{"formula": "Sn at the Σ5 (001) twist grain boundary in bcc Mo", "case": "one solute atom per 0.99 nm²", "xc": "PBEsol", "remark": "the same calculation in r2SCAN missed its lab check", "min E_seg vs. substitutional solute in bulk Mo (E_seg < 0: segregation favored) [eV]": -0.69}
{"formula": "Al at the coincidence interface of Mo(110) with β-Si3N4(0001)", "case": "substituting on the most open Mo site, one solute atom per 1.05 nm², matched at 15:2 surface cells, rotated by 19.5°, Si3N4 strained by 3.6% and 1.5%", "xc": "r²SCAN", "remark": "not checked against measurements; an idealized interface, with no sites tried inside the Si3N4", "segregation energy relative to a substitutional site in bulk Mo (negative = favorable segregation) [eV]": -0.30}
{"formula": "fluorine segregated at the Mo(110)∥Si-terminated 3C-SiC(111) coincidence interface", "case": "areal solute density 1/0.84 nm⁻², commensurate 6:5 surface cells, θ = 19.5°, ε(SiC) = 2.3%, 0.2%", "xc": "r²SCAN", "remark": "not checked against measurements; an idealized interface, with no sites tried inside the SiC", "min E_seg vs. substitutional solute in bulk Mo (E_seg < 0: segregation favored) [eV]": -2.75}
{"formula": "titanium at the coincidence-lattice interface between the (001) faces of Mo and TiN", "case": "on the highest-compression Mo site, 1 solute per 0.79 nm², 8:9 surface-cell ratio, 45° in-plane rotation, TiN under -0.7% and -0.7% strain", "xc": "r²SCAN", "remark": "not checked against measurements; an idealized interface, with no sites tried inside the TiN", "segregation energy relative to a substitutional site in bulk Mo (negative = favorable segregation) [eV]": 0.14}